Simulation summary

## C10H9N3 in #2
r2SCAN+rVV10 results
closest C–H contact distance: 1.08 Å
closest C–N contact distance: 1.16 Å
nearest-neighbour spacing d(C–C): 1.37 Å

## K2AgInCl6 in P21/c
r2SCAN+rVV10 results
closest In–Cl contact distance: 2.52 Å
closest Ag–Cl contact distance: 2.68 Å
closest K–Cl contact distance: 3.11 Å

## BaNb2O6 in #83
DFT (r2SCAN) results
closest Nb–O contact distance: 1.89 Å
closest Ba–O contact distance: 2.80 Å

## K2InTiCl6 in #2
r2SCAN+U+rVV10 results
closest Ti–Cl contact distance: 2.39 Å
closest In–Cl contact distance: 3.02 Å
closest K–Cl contact distance: 3.11 Å

## EuUO3 in #62
r2SCAN+U results
closest U–O contact distance: 2.26 Å
closest Eu–O contact distance: 2.43 Å

## CaNbF6 in #5
DFT (r2SCAN) results
closest Nb–F contact distance: 1.98 Å
closest Ca–F contact distance: 2.26 Å

## Cr4Si4O13 in #2
r2SCAN+U results
closest Si–O contact distance: 1.59 Å
closest Cr–O contact distance: 1.96 Å

## Cs2RbRhO2 in #58
r2SCAN+rVV10 results
closest Rh–O contact distance: 1.89 Å
closest Cs–O contact distance: 2.90 Å
closest Rb–O contact distance: 3.00 Å

## MgIrCl6 in #5
r2SCAN+rVV10 results
closest Ir–Cl contact distance: 2.32 Å
closest Mg–Cl contact distance: 2.47 Å

## Hf4AgN2 in #63
DFT (r2SCAN) results
closest Hf–N contact distance: 2.23 Å
closest Hf–Ag contact distance: 2.74 Å

## Ba4P2Se in #141
r2SCAN+rVV10 results
closest Ba–P contact distance: 3.09 Å
closest Ba–Se contact distance: 3.29 Å

## Zr4V2Zn3C3 in #15
DFT (r2SCAN) results
closest V–C contact distance: 2.03 Å
closest Zr–C contact distance: 2.29 Å
nearest-neighbour spacing d(Zn–Zn): 2.48 Å

## La5Ni2Au in #140
DFT (r2SCAN) results
nearest-neighbour spacing d(Ni–Ni): 2.69 Å
closest La–Ni contact distance: 2.93 Å
closest La–Au contact distance: 3.32 Å

## SbOSe in #5
r2SCAN+rVV10 results
closest Sb–O contact distance: 2.00 Å
nearest-neighbour spacing d(Se–Se): 2.35 Å

## MnCu5Au4 in #12
DFT (r2SCAN) results
closest Cu–Au contact distance: 2.61 Å
nearest-neighbour spacing d(Cu–Cu): 2.66 Å
closest Mn–Cu contact distance: 2.71 Å

## C6H4FeN3O4S in P-1
r2SCAN+rVV10 results
closest C–H contact distance: 1.08 Å
closest O–N contact distance: 1.16 Å
nearest-neighbour spacing d(C–C): 1.39 Å
closest Fe–N contact distance: 1.65 Å
closest C–S contact distance: 1.78 Å

## NiSbO2 in #20
r2SCAN+U results
closest Sb–O contact distance: 2.00 Å
closest Ni–O contact distance: 2.04 Å

## HgSe in Pmmn
r2SCAN+rVV10 results
closest Hg–Se contact distance: 2.61 Å

## Ag3I2F in #63
r2SCAN+rVV10 results
closest Ag–F contact distance: 2.23 Å
closest Ag–I contact distance: 2.73 Å

## TiTaSi in Fddd
DFT (r2SCAN) results
nearest-neighbour spacing d(Si–Si): 2.49 Å
closest Ta–Si contact distance: 2.62 Å
closest Ti–Si contact distance: 2.63 Å

## Ta2Ga3Al4 in #12
DFT (r2SCAN) results
nearest-neighbour spacing d(Ga–Ga): 2.66 Å
closest Ta–Ga contact distance: 2.67 Å
nearest-neighbour spacing d(Al–Al): 2.68 Å

## MgPd7Au4 in P-1
DFT (r2SCAN) results
closest Mg–Pd contact distance: 2.78 Å
nearest-neighbour spacing d(Pd–Pd): 2.78 Å
closest Pd–Au contact distance: 2.79 Å

## YInSn2Br8 in #10
r2SCAN+rVV10 results
closest Y–Br contact distance: 2.80 Å
closest Sn–Br contact distance: 2.88 Å
closest In–Br contact distance: 3.16 Å

## Cs2TlInBr6 in Fm-3m
r2SCAN+rVV10 results
closest In–Br contact distance: 2.67 Å
closest Tl–Br contact distance: 3.08 Å
closest Cs–Br contact distance: 4.07 Å

## DyHoCBr2 in P3m1
r2SCAN+rVV10 results
closest Ho–C contact distance: 2.52 Å
closest Dy–C contact distance: 2.53 Å
closest Ho–Br contact distance: 2.87 Å
closest Dy–Br contact distance: 2.89 Å

## MgNi14Cu in #38
DFT (r2SCAN) results
nearest-neighbour spacing d(Ni–Ni): 2.44 Å
closest Ni–Cu contact distance: 2.47 Å
closest Mg–Cu contact distance: 2.48 Å

## Mg2CrO2(BO3) in #55
r2SCAN+U results
closest B–O contact distance: 1.37 Å
closest Cr–O contact distance: 1.96 Å
closest Mg–O contact distance: 1.96 Å

## SrTa2S6 in #12
r2SCAN+rVV10 results
closest Ta–S contact distance: 2.26 Å
closest Sr–S contact distance: 2.93 Å

## Ru3PtAl4 in Pmmm
DFT (r2SCAN) results
closest Ru–Al contact distance: 2.54 Å
closest Pt–Al contact distance: 2.59 Å

## RaPb2Se3 in #71
r2SCAN+rVV10 results
closest Pb–Se contact distance: 3.05 Å
closest Ra–Se contact distance: 3.20 Å

## PtAgZn4 in #12
DFT (r2SCAN) results
nearest-neighbour spacing d(Zn–Zn): 2.63 Å
closest Pt–Zn contact distance: 2.65 Å
closest Ag–Zn contact distance: 2.74 Å

## Cs2RbEuF6 in #14
DFT (r2SCAN) results
closest Eu–F contact distance: 2.23 Å
closest Rb–F contact distance: 2.74 Å
closest Cs–F contact distance: 2.99 Å